{"formula": "Ir(Me-amd) adsorbed on Si-terminated IrSi(011) (axes b < a < c) precovered with 15.3 Si per nm²", "case": "1.57 nm² cell, Me-amd: N,N'-dimethylacetamidinate", "xc": "rev-vdW-DF2", "remark": "the surface itself rearranges; the layer rearranges into a higher form than its reference, and a lower one may exist; the layer is metastable", "d_min(Ir–Si), adsorbate Ir to surface Si [Å]": 2.34, "d_min(N–Si), adsorbate N to surface Si [Å]": 1.80, "adsorbate Ir–N bond length [Å]": 2.15, "largest C-N bond length inside the adsorbate [Å]": 1.46, "C-C bond length of the adsorbed species [Å]": 1.50}